DFT results

Formula	Symmetry	System	Method	Remark	Result
BaMnBiF	P4/nmm	(101) surface, ending in Ba over MnF, from the bulk band edges	HSE06	-	conduction band minimum below the vacuum level 1.44 eV
magnesium tin nitride	Pna2₁	Mg–Sn exchange defect, charge: 0	r²SCAN	-	total energy change on exchanging the positions of two nearby atoms 1.30 eV
Nb₃Te	Pm-3n	(100) slab, outermost layer a half-occupied layer of Nb, subsurface Nb₂Te	r²SCAN	-	shift of the outer Nb atoms toward the vacuum, relative to the slab midplane -0.30 Å
Sr₂O(CN₂)	R-3m	strontium self-interstitial (Srᵢ)	r2SCAN with HSE06 band edges	further charges may be stable	no. of unpaired e⁻ (charge +2) 0.00; no. of unpaired e⁻ (charge +1) 1; no. of unpaired e⁻ (charge 0) 0.00
Ba₃In₂Al₃	P6₃/mmc	(10-11) slab, outermost layer Ba (out of BaAl), subsurface Al (out of BaAl) and Ba	r²SCAN	-	E_vac − E_F 2.51 eV
BAs	-	Mg migration by the interstitial mechanism, zinc-blende, charge +2	RPA+ on HSE06's orbitals	this method missed its lab check	E_m (3D) 2.10 eV
BaMgSi	Pnma	(001) surface, ending in Ba over Si, from the bulk band edges	HSE06	-	conduction band minimum below the vacuum level 1.62 eV
ordered GeSe₀.₂₅S₀.₇₅	Pm	(001) slab, outermost layer Se, subsurface Ge, from the bulk band edges	r2SCAN+rVV10	-	valence band maximum below the vacuum level 4.85 eV